Simulation summary

1. Sc4ZrPd5 (P4/mmm): OFR2 electronic DOS in a window of about ±0.2 eV centered on the Fermi energy 0.770 states/eV per atom
2. Os2B3 (P6_3/mmc): r²SCAN electronic DOS in a window of about ±0.2 eV centered on the Fermi energy 0.145 states/eV per atom
3. BaAsF(010) slab (C2/m), 4.5 Å film: r²SCAN (remark: doubtful) electronic DOS in a window of about ±0.2 eV centered on the Fermi energy 0.305 states/eV per atom
4. WSnS2Te2 (Cm): r²SCAN+rVV10 electronic DOS in a window of about ±0.2 eV centered on the Fermi energy 0.327 states/eV per atom
5. HfTaNb (I4mm): HISS electronic DOS in a window of about ±0.2 eV centered on the Fermi energy 1.036 states/eV per atom, average Fermi velocity 4.571 10⁵ m/s
6. MgNi2Ga, (110)-cut slab, about 8 Å thick: HSE06 (remark: doubtful) electronic DOS in a window of about ±0.2 eV centered on the Fermi energy 0.331 states/eV per atom
7. AgCu2 (P-3m1): SG4 electronic DOS in a window of about ±0.2 eV centered on the Fermi energy 0.293 states/eV per atom, average Fermi velocity 11.07 10⁵ m/s
8. L12 Pt3In: r²SCAN+D3(BJ)+SOC electronic DOS in a window of about ±0.2 eV centered on the Fermi energy 0.683 states/eV per atom, average Fermi velocity 3.642 10⁵ m/s
9. Ni7Cu3 (C2/m), (110) surface, 10.1 Å film: HSEsol electronic DOS in a window of about ±0.2 eV centered on the Fermi energy 0.223 states/eV per atom, spin polarisation of the electronic states near the Fermi level 3.94 %, largest local spin magnetic moment μ_spin 0.977 Bohr magnetons
10. TiCu3O4(010) slab (Cm), 7.3 Å film: HISS electronic DOS in a window of about ±0.2 eV centered on the Fermi energy 0.270 states/eV per atom
11. Ca3YZr2N6(010) slab (C2/m), 10.0 Å film: LDA electronic DOS in a window of about ±0.2 eV centered on the Fermi energy 0.642 states/eV per atom
12. HfTe(11-20) slab (P-6m2), 5.5 Å film: r²SCAN+SOC electronic DOS in a window of about ±0.2 eV centered on the Fermi energy 0.685 states/eV per atom